DFT results

Within DFT (PBEsol), P solute at the Σ5 (210)[001] STGB in bcc Mo (areal solute density 1.13 atoms/nm²) (remark: the same calculation in r2SCAN missed its lab check) is found to have a most negative segregation energy among the sites, from the most stable site in bulk Mo (negative = attractive) of -2.29 eV.